Relaxed structures from a DFT study of W on Ge's site at the 90° Shockley partial in Ge (Fd-3m)

They can include metastable forms and reference structures, such as a clean host or a free molecule. Learned potentials proposed many of the starting structures, and made any amorphous part.

The defect in the dipole's cell (Ge575W, charge +2), relaxed in r2SCAN:
576
Lattice="19.6782 -19.7375 0.0104 21.9969 19.7375 -0.0297 0 0 16.0607" pbc="T T T"
Ge 20.488 -16.856 0.009
Ge 22.773 -16.019 0.012
Ge 15.707 -13.585 0.006
Ge 22.684 -13.557 0.009
Ge 18.03 -12.75 0.009
Ge 24.966 -12.693 0.008
Ge 11.002 -10.302 0.014
Ge 18.012 -10.278 0.009
Ge 24.946 -10.246 0.007
Ge 20.337 -9.455 0.008
Ge 20.381 -6.989 0.011
Ge 27.279 -6.987 0.003
Ge 15.734 -6.166 0.005
Ge 22.707 -6.16 0.008
Ge 29.586 -6.2 0.023
Ge 8.618 -6.144 0.008
Ge 29.643 -3.756 0.049
Ge 8.533 -3.667 -0.002
Ge 15.843 -3.694 0.009
Ge 22.832 -3.697 0.012
Ge 3.831 -2.877 0.016
Ge 18.218 -2.886 0.009
Ge 25.164 -2.864 0.005
Ge 18.539 -0.432 0.017
Ge 25.481 -0.413 -0.013
Ge 1.117 0.412 0.02
Ge 20.876 0.412 0.002
Ge 28.153 2.836 0.009
Ge 35.471 2.782 -0.008
Ge 7.667 2.918 -0.002
Ge 21.159 2.868 0.01
Ge 14.359 3.013 0.021
Ge 30.561 3.579 0.037
Ge 23.502 3.7 0.011
Ge 37.783 3.681 -0.019
Ge 16.663 3.752 0.008
Ge 30.636 6.088 0.014
Ge 16.725 6.19 0.007
Ge 23.614 6.165 0.005
Ge 32.982 6.927 -0.01
Ge 19.03 6.997 0.001
Ge 25.952 6.979 0.009
Ge 19.053 9.448 -0.002
Ge 25.986 9.449 0
Ge 12.157 9.455 -0.015
Ge 14.463 10.236 0.017
Ge 21.356 10.276 -0.008
Ge 28.318 10.263 0.007
Ge 14.44 12.667 0.041
Ge 21.32 12.737 -0.017
Ge 28.295 12.742 -0.007
Ge 23.624 13.563 -0.015
Ge 23.522 16.026 -0.022
Ge 31.933 -2.968 0.066
Ge 3.484 -0.412 0.079
Ge 7.947 0.448 0.074
Ge 13.931 0.634 0.282
Ge 32.458 -0.59 0.632
Ge 11.607 0.643 1.311
Ge 34.758 -0.631 1.745
Ge 11.039 2.996 1.846
Ge 12.202 -6.088 1.945
Ge 12.241 -3.582 1.879
Ge 39.316 0.408 1.938
Ge 8.712 7.067 1.941
Ge 17.016 -16.862 2.006
Ge 19.317 -16.024 2.015
Ge 19.216 -13.562 2.014
Ge 26.117 -13.524 2
Ge 14.49 -12.804 2.014
Ge 21.522 -12.737 2.013
Ge 14.496 -10.305 2.009
Ge 21.496 -10.274 2.013
Ge 28.376 -10.246 1.985
Ge 16.835 -9.47 2.019
Ge 30.693 -9.498 2.004
Ge 9.839 -9.438 2.024
Ge 23.801 -9.44 2.015
Ge 30.692 -7.078 2.013
Ge 16.879 -6.988 2.024
Ge 23.839 -6.984 2.017
Ge 9.847 -6.927 2.012
Ge 19.225 -6.174 2.02
Ge 26.148 -6.165 2.01
Ge 5.037 -3.686 2.029
Ge 19.343 -3.704 2.028
Ge 26.252 -3.708 2.017
Ge 35.238 -3.012 1.991
Ge 21.693 -2.876 2.018
Ge 7.36 -2.826 2.042
Ge 14.687 -2.822 1.994
Ge 21.964 -0.416 2.021
Ge 28.778 -0.428 2.018
Ge 17.502 0.411 2.048
Ge 24.322 0.417 1.993
Ge 4.254 2.889 2.012
Ge 17.724 2.869 2.019
Ge 24.644 2.871 2.021
Ge 34.14 3.521 1.99
Ge 20.043 3.695 2.018
Ge 27.025 3.67 2.033
Ge 6.502 3.769 1.981
Ge 13.271 3.89 2.001
Ge 34.145 6.044 1.99
Ge 27.118 6.146 2.017
Ge 20.151 6.156 2.01
Ge 13.298 6.296 2.012
Ge 29.481 6.923 2.04
Ge 15.612 7.018 2.014
Ge 22.469 6.989 2.01
Ge 15.617 9.446 2.018
Ge 29.508 9.43 2.012
Ge 22.506 9.455 2.003
Ge 17.909 10.27 2.002
Ge 24.825 10.281 2.003
Ge 17.87 12.718 1.992
Ge 24.801 12.75 1.996
Ge 20.157 13.552 1.989
Ge 27.121 13.582 1.999
Ge 20.049 16.008 1.973
Ge 22.329 16.848 1.979
Ge 21.981 19.31 1.974
Ge 32.974 -6.268 2.068
Ge 32.97 -3.835 2.104
Ge 28.56 -2.897 2.05
Ge 15.185 -0.39 2.093
Ge 4.661 0.435 2.084
Ge 31.68 2.75 2.099
Ge 7.076 -0.356 2.197
Ge 31.085 0.33 2.416
Ge 11.746 -0.36 3.615
Ge 35.787 0.356 3.8
Ge 11.137 -2.769 3.914
Ge 38.183 -0.439 3.92
Ge 9.883 3.851 3.866
Ge 9.867 6.275 3.925
Ge 20.492 -16.851 4.023
Ge 22.777 -16.015 4.029
Ge 15.716 -13.585 4.016
Ge 22.677 -13.559 4.022
Ge 18.036 -12.754 4.02
Ge 24.968 -12.731 4.018
Ge 11.005 -10.304 4.026
Ge 18.016 -10.284 4.021
Ge 24.934 -10.283 4.018
Ge 20.338 -9.463 4.021
Ge 27.229 -9.468 4.001
Ge 13.334 -9.433 4.008
Ge 20.38 -6.997 4.024
Ge 27.236 -7.038 4.014
Ge 13.355 -6.928 3.987
Ge 29.547 -6.306 4.013
Ge 22.699 -6.167 4.023
Ge 8.687 -6.054 4.031
Ge 15.718 -6.136 4.03
Ge 29.575 -3.899 4.027
Ge 36.342 -3.783 4.02
Ge 15.8 -3.654 4.041
Ge 22.814 -3.706 4.026
Ge 8.674 -3.532 4.024
Ge 3.803 -2.883 4.023
Ge 18.196 -2.871 4.039
Ge 25.134 -2.883 4.022
Ge 3.455 -0.42 4.027
Ge 25.358 -0.423 4.026
Ge 1.12 0.42 3.994
Ge 27.67 0.381 4.012
Ge 35.473 2.822 3.964
Ge 14.294 2.902 3.987
Ge 21.163 2.87 4.03
Ge 7.614 3.018 4.016
Ge 16.61 3.693 4.021
Ge 23.504 3.701 4.026
Ge 37.794 3.683 3.978
Ge 16.706 6.145 4.016
Ge 23.621 6.171 4.018
Ge 32.992 6.924 4.007
Ge 19.013 6.971 4.014
Ge 25.96 6.992 4.018
Ge 12.159 7.063 4.017
Ge 19.045 9.427 4.005
Ge 12.154 9.482 4.021
Ge 26.002 9.471 4.01
Ge 14.469 10.237 4.024
Ge 21.346 10.265 4.008
Ge 28.341 10.3 4.011
Ge 14.454 12.664 4.041
Ge 21.313 12.727 3.997
Ge 28.342 12.797 4.002
Ge 16.729 13.512 4.011
Ge 23.615 13.555 3.999
Ge 23.506 16.017 3.986
Ge 18.907 16.843 3.982
Ge 31.81 -3.012 4.135
Ge 18.506 -0.416 4.104
Ge 14.043 0.439 4.075
Ge 20.872 0.412 4.062
Ge 28.157 2.817 4.059
Ge 30.596 3.574 4.137
Ge 30.639 6.08 4.076
Ge 8.04 0.628 4.301
Ge 31.24 -0.668 4.699
Ge 10.353 0.634 5.343
Ge 28.945 -0.641 5.808
Ge 34.933 -0.453 5.916
Ge 39.346 0.409 5.932
Ge 10.916 2.977 5.874
Ge 17.001 -16.864 6.024
Ge 19.306 -16.032 6.032
Ge 19.21 -13.567 6.033
Ge 26.112 -13.511 6.041
Ge 14.546 -12.744 6.024
Ge 21.517 -12.746 6.033
Ge 14.524 -10.264 6.014
Ge 21.487 -10.284 6.033
Ge 28.382 -10.26 6.004
Ge 16.857 -9.451 6.027
Ge 23.791 -9.46 6.026
Ge 30.685 -9.468 6.036
Ge 9.839 -9.441 6.035
Ge 16.895 -6.979 6.028
Ge 23.82 -7.007 6.032
Ge 30.685 -7.046 6.04
Ge 9.848 -6.936 6.034
Ge 19.237 -6.171 6.032
Ge 26.126 -6.204 6.024
Ge 12.198 -6.093 6.012
Ge 26.194 -3.765 6.033
Ge 5.015 -3.702 6.023
Ge 19.356 -3.706 6.037
Ge 12.229 -3.59 5.989
Ge 28.497 -3.022 6.015
Ge 21.703 -2.877 6.038
Ge 35.184 -2.929 5.999
Ge 7.321 -2.819 6.019
Ge 4.254 2.9 6.028
Ge 17.709 2.864 6.037
Ge 24.636 2.878 6.04
Ge 13.228 3.734 6.003
Ge 20.037 3.688 6.034
Ge 27.003 3.691 6.039
Ge 34.309 3.664 6.013
Ge 6.51 3.789 6.045
Ge 34.224 6.142 6.009
Ge 13.264 6.181 6.011
Ge 20.147 6.154 6.026
Ge 27.109 6.162 6.032
Ge 8.726 7.043 5.961
Ge 15.578 6.966 6.019
Ge 22.468 6.982 6.025
Ge 29.461 6.971 6.044
Ge 15.605 9.403 6.019
Ge 22.503 9.449 6.017
Ge 29.498 9.459 6.025
Ge 17.904 10.232 6.012
Ge 24.822 10.272 6.018
Ge 17.883 12.677 6
Ge 24.792 12.741 6.007
Ge 20.16 13.549 6.002
Ge 27.11 13.568 6.006
Ge 20.07 16.011 5.989
Ge 22.349 16.851 5.997
Ge 22.029 19.319 5.978
Ge 32.99 -6.288 6.057
Ge 32.971 -3.866 6.081
Ge 14.645 -2.821 6.075
Ge 6.79 -0.382 6.13
Ge 21.999 -0.421 6.06
Ge 4.479 0.429 6.067
Ge 17.338 0.417 6.118
Ge 24.33 0.422 6.054
Ge 31.987 2.8 6.116
Ge 14.907 -0.353 6.216
Ge 32.658 0.39 6.334
Ge 10.223 -0.392 7.624
Ge 10.858 -2.804 7.919
Ge 27.968 0.354 7.914
Ge 36.034 0.371 7.923
Ge 9.884 3.836 7.916
Ge 20.482 -16.856 8.045
Ge 22.77 -16.022 8.046
Ge 15.723 -13.568 8.039
Ge 22.68 -13.559 8.042
Ge 18.042 -12.741 8.043
Ge 24.964 -12.697 8.041
Ge 11.009 -10.293 8.044
Ge 18.018 -10.27 8.042
Ge 24.942 -10.25 8.038
Ge 13.346 -9.455 8.024
Ge 20.34 -9.453 8.041
Ge 27.246 -9.435 8.013
Ge 13.384 -6.966 8.004
Ge 20.382 -6.985 8.046
Ge 27.273 -6.993 8.031
Ge 15.739 -6.161 8.038
Ge 22.707 -6.162 8.043
Ge 29.583 -6.203 8.047
Ge 8.617 -6.141 8.038
Ge 36.349 -3.808 7.971
Ge 8.531 -3.665 8.029
Ge 15.849 -3.69 8.044
Ge 3.83 -2.876 8.05
Ge 18.225 -2.883 8.048
Ge 25.159 -2.875 8.044
Ge 25.547 -0.428 7.997
Ge 38.336 -0.44 7.976
Ge 28.212 2.824 8.004
Ge 35.513 2.813 8.022
Ge 7.663 2.918 8.028
Ge 21.162 2.868 8.047
Ge 30.617 3.601 8.047
Ge 23.504 3.697 8.048
Ge 37.814 3.7 8.02
Ge 16.66 3.753 8.039
Ge 30.649 6.103 8.03
Ge 16.724 6.191 8.035
Ge 23.613 6.164 8.038
Ge 9.858 6.26 7.971
Ge 32.998 6.939 8.014
Ge 12.159 7.033 8.014
Ge 19.028 6.997 8.033
Ge 25.951 6.977 8.039
Ge 19.053 9.448 8.028
Ge 25.985 9.45 8.03
Ge 12.157 9.456 8.019
Ge 14.474 10.206 8.025
Ge 21.355 10.278 8.023
Ge 28.314 10.274 8.03
Ge 14.465 12.627 8.027
Ge 21.32 12.74 8.016
Ge 28.292 12.751 8.02
Ge 16.737 13.491 7.994
Ge 23.624 13.566 8.017
Ge 23.521 16.03 8.013
Ge 18.914 16.828 7.991
Ge 29.625 -3.76 8.05
Ge 22.826 -3.696 8.051
Ge 31.94 -3.025 8.119
Ge 3.475 -0.412 8.117
Ge 18.555 -0.429 8.066
Ge 1.103 0.411 8.067
Ge 7.941 0.448 8.104
Ge 20.9 0.409 8.063
Ge 14.356 3.012 8.052
Ge 13.928 0.634 8.313
Ge 32.528 -0.677 8.549
Ge 11.603 0.643 9.34
Ge 34.768 -0.653 9.739
Ge 12.24 -3.58 9.91
Ge 11.038 2.996 9.876
Ge 26.115 -13.525 10.033
Ge 14.497 -12.798 10.046
Ge 21.522 -12.737 10.049
Ge 14.501 -10.299 10.041
Ge 21.499 -10.273 10.046
Ge 28.374 -10.248 10.018
Ge 30.686 -9.493 10.039
Ge 23.804 -9.437 10.048
Ge 30.687 -7.07 10.045
Ge 9.848 -6.924 10.042
Ge 26.158 -6.16 10.042
Ge 12.203 -6.085 9.976
Ge 33.041 -3.991 10.042
Ge 35.255 -3.039 9.992
Ge 14.685 -2.821 10.025
Ge 39.31 0.401 10.037
Ge 4.252 2.889 10.046
Ge 24.672 2.865 10.043
Ge 34.174 3.532 10.023
Ge 27.055 3.649 10.037
Ge 6.501 3.767 10.014
Ge 13.269 3.89 10.032
Ge 27.129 6.135 10.036
Ge 34.155 6.055 10.018
Ge 20.149 6.159 10.042
Ge 13.297 6.296 10.043
Ge 15.611 7.017 10.043
Ge 22.467 6.991 10.041
Ge 29.479 6.953 10.041
Ge 8.71 7.065 9.974
Ge 15.618 9.443 10.045
Ge 29.504 9.449 10.032
Ge 22.504 9.457 10.035
Ge 17.909 10.27 10.034
Ge 24.824 10.282 10.034
Ge 17.869 12.717 10.026
Ge 24.799 12.751 10.028
Ge 20.157 13.551 10.024
Ge 27.12 13.582 10.031
Ge 20.048 16.007 10.012
Ge 22.329 16.846 10.02
Ge 21.978 19.308 10.042
Ge 17.014 -16.867 10.054
Ge 19.315 -16.026 10.056
Ge 19.215 -13.563 10.05
Ge 16.84 -9.466 10.052
Ge 9.841 -9.433 10.052
Ge 16.885 -6.983 10.058
Ge 23.846 -6.98 10.05
Ge 33.008 -6.384 10.064
Ge 19.232 -6.17 10.056
Ge 5.035 -3.686 10.063
Ge 19.355 -3.699 10.068
Ge 26.267 -3.704 10.054
Ge 21.711 -2.872 10.063
Ge 28.584 -2.901 10.069
Ge 7.359 -2.826 10.074
Ge 15.183 -0.389 10.125
Ge 22.043 -0.417 10.069
Ge 28.838 -0.443 10.069
Ge 4.659 0.434 10.119
Ge 17.498 0.415 10.082
Ge 24.447 0.404 10.05
Ge 31.719 2.792 10.113
Ge 17.721 2.874 10.052
Ge 20.041 3.698 10.051
Ge 7.075 -0.356 10.229
Ge 31.155 0.373 10.204
Ge 11.743 -0.36 11.644
Ge 11.135 -2.769 11.944
Ge 9.884 3.849 11.897
Ge 13.334 -9.431 12.039
Ge 27.243 -9.444 12.034
Ge 27.265 -7.004 12.049
Ge 13.356 -6.926 12.019
Ge 31.966 -3.165 12.049
Ge 38.081 -0.452 11.992
Ge 35.596 0.269 11.95
Ge 1.13 0.42 12.042
Ge 35.433 2.763 12.015
Ge 14.293 2.903 12.017
Ge 7.615 3.016 12.047
Ge 23.517 3.698 12.046
Ge 37.762 3.653 12.02
Ge 23.625 6.168 12.043
Ge 9.867 6.273 11.957
Ge 32.993 6.931 12.034
Ge 19.011 6.975 12.046
Ge 25.967 6.986 12.039
Ge 12.158 7.063 12.048
Ge 19.041 9.43 12.039
Ge 26.004 9.466 12.036
Ge 21.344 10.266 12.041
Ge 28.342 10.299 12.041
Ge 21.309 12.727 12.033
Ge 28.342 12.795 12.033
Ge 16.722 13.513 12.043
Ge 23.613 13.552 12.033
Ge 23.502 16.013 12.025
Ge 18.894 16.844 12.018
Ge 20.496 -16.851 12.06
Ge 22.781 -16.01 12.063
Ge 15.699 -13.607 12.05
Ge 22.683 -13.552 12.056
Ge 18.024 -12.764 12.055
Ge 24.974 -12.72 12.051
Ge 11.008 -10.299 12.056
Ge 18.014 -10.291 12.054
Ge 24.947 -10.267 12.051
Ge 20.339 -9.462 12.054
Ge 20.391 -6.994 12.058
Ge 22.716 -6.157 12.058
Ge 29.574 -6.241 12.055
Ge 8.687 -6.055 12.061
Ge 15.718 -6.135 12.061
Ge 29.631 -3.806 12.072
Ge 36.327 -3.778 12.054
Ge 15.8 -3.652 12.072
Ge 22.849 -3.694 12.066
Ge 8.674 -3.534 12.054
Ge 3.801 -2.887 12.06
Ge 18.196 -2.869 12.069
Ge 25.182 -2.86 12.069
Ge 3.461 -0.423 12.068
Ge 18.515 -0.413 12.127
Ge 25.535 -0.412 12.103
Ge 14.037 0.44 12.103
Ge 20.889 0.411 12.08
Ge 28.176 2.831 12.086
Ge 21.172 2.87 12.054
Ge 16.607 3.7 12.054
Ge 30.558 3.661 12.103
Ge 30.631 6.141 12.074
Ge 16.702 6.154 12.052
Ge 12.153 9.482 12.051
Ge 14.473 10.218 12.061
Ge 14.46 12.636 12.08
Ge 31.924 -0.757 12.249
Ge 27.933 0.365 12.189
Ge 8.044 0.628 12.331
Ge 10.356 0.634 13.374
Ge 10.918 2.977 13.905
Ge 14.506 -10.29 14.044
Ge 28.381 -10.26 14.035
Ge 12.196 -6.094 14.042
Ge 12.227 -3.591 14.019
Ge 35.172 -2.911 14.039
Ge 34.431 -0.514 14.023
Ge 39.313 0.394 13.963
Ge 34.236 3.585 14.049
Ge 13.23 3.735 14.034
Ge 34.175 6.09 14.043
Ge 13.265 6.181 14.041
Ge 8.727 7.043 13.991
Ge 22.505 9.447 14.046
Ge 17.899 10.238 14.047
Ge 24.825 10.267 14.045
Ge 17.871 12.684 14.037
Ge 24.794 12.736 14.037
Ge 20.151 13.549 14.037
Ge 27.113 13.563 14.039
Ge 20.051 16.01 14.026
Ge 22.335 16.848 14.031
Ge 22.01 19.315 14.011
Ge 16.99 -16.876 14.056
Ge 19.298 -16.034 14.063
Ge 19.21 -13.568 14.064
Ge 26.115 -13.51 14.072
Ge 14.512 -12.782 14.055
Ge 21.52 -12.738 14.063
Ge 21.5 -10.271 14.063
Ge 16.844 -9.467 14.057
Ge 30.681 -9.468 14.064
Ge 9.838 -9.443 14.066
Ge 23.809 -9.433 14.057
Ge 16.889 -6.99 14.057
Ge 23.858 -6.971 14.064
Ge 30.679 -7.046 14.074
Ge 9.847 -6.938 14.064
Ge 32.986 -6.315 14.098
Ge 19.233 -6.176 14.06
Ge 26.175 -6.139 14.059
Ge 32.989 -3.904 14.125
Ge 5.018 -3.707 14.056
Ge 19.357 -3.71 14.063
Ge 26.308 -3.678 14.068
Ge 21.707 -2.876 14.064
Ge 28.64 -2.856 14.088
Ge 7.322 -2.822 14.05
Ge 14.641 -2.821 14.103
Ge 29.348 -0.455 14.147
Ge 22.012 -0.42 14.073
Ge 4.494 0.431 14.097
Ge 17.33 0.42 14.136
Ge 24.35 0.421 14.063
Ge 31.82 2.755 14.064
Ge 4.26 2.9 14.059
Ge 17.709 2.866 14.064
Ge 24.641 2.879 14.064
Ge 20.039 3.69 14.057
Ge 27.006 3.696 14.069
Ge 6.514 3.791 14.075
Ge 20.148 6.155 14.054
Ge 27.108 6.164 14.059
Ge 15.576 6.974 14.06
Ge 22.471 6.98 14.051
Ge 29.46 6.968 14.079
Ge 15.599 9.414 14.07
Ge 29.498 9.456 14.058
Ge 6.799 -0.384 14.161
Ge 14.903 -0.353 14.24
W 31.893 0.296 14.386
Ge 10.227 -0.392 15.656
Ge 35.885 0.333 15.881
Ge 9.886 3.837 15.946
Ge 27.248 -9.43 16.042
Ge 13.379 -6.973 16.032
Ge 36.317 -3.8 16.02
Ge 10.859 -2.805 15.95
Ge 38.237 -0.446 15.97
Ge 27.866 0.38 15.989
Ge 9.861 6.26 16
Ge 12.161 7.032 16.042
Ge 16.721 13.5 16.033
Ge 18.887 16.831 16.026
Ge 13.339 -9.464 16.054
